aqueous cleavage of the Si-O bond of SiH(SiH3)2-OH (a cluster model of silicon) by HF with H3O⁺, 3 extra explicit H2O, [preassociated etchant] = 1 M, associative mechanism / ωB97M-V/SMD//B3LYP-D4 (remark: this method missed its lab check) / Gibbs free energy of activation ΔG‡ at 25 °C for the greatest climb from the reactants or any previously reached minimum: 43.1 kJ/mol / log10(k_Eyring/s⁻¹) per bond at 25 °C with 1 mol/L pre-associated etchant: 5.2
CHCHCHCHCHC_ad → CHCHCCHCHC_ad + H_ad on TiSi₂(021) (C49 phase, Si termination, axes b > c > a) / optB88-vdW//rev-vdW-DF2 (remark: the same calculation in rev-vdW-DF2 missed its lab check; the barrier may be far too high, as the path may not begin at the reactant's lowest pose) / barrier height from the adsorbed reactant to the transition state: 0.71 eV
interstitially dissolved F at the (101) twin boundary in NiSi of MnP type, 1.01 nm² per solute atom / r2SCAN meta-GGA (remark: not checked against measurements) / energy of the solute at its most stable segregation site minus that at an interstitial site in bulk NiSi: -2.00 eV
a-SiO₂ with an OH site density of 4.1 sites/nm², reaction O-H* + ZrCl4 → O-ZrCl3* + HCl, 1.45 nm² periodic slab, gas held at 10 Pa / transition-state theory on rev-vdW-DF2//r2SCAN+rVV10 (remark: this method missed its lab check on sticking probabilities; one patch of a glass that a learned potential made; the slab has a lower form) / log10 of the net turnover frequency in s⁻¹ at 150 °C, neglecting competing reactions: 4.2 / log10 of the net turnover frequency in s⁻¹ at 250 °C, neglecting competing reactions: 3.7 / log10 of the net turnover frequency in s⁻¹ at 350 °C, neglecting competing reactions: 3.1 / log10 of the net turnover frequency in s⁻¹ at 450 °C, neglecting competing reactions: 2.6
isolated Mo_ad on Ta(110) (biaxial tension, ε = 3%) / transition-state theory on PBEsol with r2SCAN+rVV10's prefactor (remark: not checked against measurements) / hop frequency per pathway in the easiest direction at 25 °C: 0.52 s⁻¹ / hop frequency per pathway in the easiest direction at 100 °C: 200 s⁻¹ / hop frequency per pathway in the easiest direction at 250 °C: 180000 s⁻¹ / hop frequency per pathway in the easiest direction at 400 °C: 7.8e+06 s⁻¹
silicon (Si), Cd in an interstitial position, charge +1, spin 1/2, about Td symmetry, nucleus: Si with 4 Si at 2.35 to 2.46 Å and 1 Cd at 2.80 Å, 2.8 Å from the atom with the most spin, mean of 6 alike / PBEsol on HSE06 geometries (remark: this charge is never the stable one; probably depends on the cell's size) / Voronoi spin population of the atom: 0.013 electrons
gas-phase reaction ZnMe(nPr) → ZnHMe + propene / transition-state theory on CCSD(T)//PBE0-D3(BJ) (remark: not checked against measurements) / log10 of the high-pressure-limit rate constant in s⁻¹ at 200 °C: -7.4 / log10 of the high-pressure-limit rate constant in s⁻¹ at 300 °C: -3.8 / log10 of the high-pressure-limit rate constant in s⁻¹ at 400 °C: -1.2
a-InGaZnO₄ (cooling rate 270 K/ps), O atom (bonded to 1 In, 1 Ga and 1 Zn; 3.53 Å from the defect) at an O vacancy holding two H (charge +2; as one H on metal and a hydroxyl; the missing O was bonded to 3 Zn; nearest metals Zn at 1.8 Å, Zn at 2.2 Å, Zn at 2.5 Å, Zn at 3.2 Å and In at 3.7 Å) / HSE06 on r2SCAN geometries (remark: such values missed their lab check; a learned potential made the glass) / ¹⁷O quadrupole coupling constant (C_Q): 4.22 MHz
gas-phase dissociative electron attachment e⁻ + PH2(tBu) → PH(tBu) + H⁻ / PBE0-D3(BJ)//ωB97X-D3(BJ) (remark: not checked against measurements) / thermochemical threshold E_th(0 K): 2.73 eV
C2H2 adsorbed on Hf/N-terminated HfN(100) / detailed balance with unit sticking on RPBE//rev-vdW-DF2 (remark: the same calculation in rev-vdW-DF2 missed its lab check on binding energies; the program warned about an electronic state) / log10 k_des(200 °C) in s⁻¹: 1.3 / log10 k_des(300 °C) in s⁻¹: 3.9 / log10 k_des(400 °C) in s⁻¹: 5.7
amorphous AlN, reaction Al-N + HBr → Al-Br + H-N of one molecule with one Al-N bond, at one 1.86 Å bond picked for a low transition state, with the attacked Al bonded to 4 N, and the leaving N to 4 Al at angles of 86°, 107° and 162° to the bond, in the product / r2SCAN+rVV10 (remark: a learned potential made the glass; other bonds change too; the molecule falls apart with no barrier; the attacked bond doesn't fully break) / Bader charge on Al at the site of attack: 2.40 e / Bader charge of the leaving nitrogen: -2.16 e / Bader effective charge of the Br atom originating from the molecule: -0.90 e / Bader charge of the transferred hydrogen: 0.44 e
reaction CH3C(CH2)CHC(CH2)(CH3)O* → dmpd* + O* on Ru(10-15), dmpd: 2,4-dimethylpentadienyl / r2SCAN+rVV10//rev-vdW-DF2 (remark: the same calculation in rev-vdW-DF2 missed its lab check) / barrier height from the adsorbed reactant to the transition state: 0.70 eV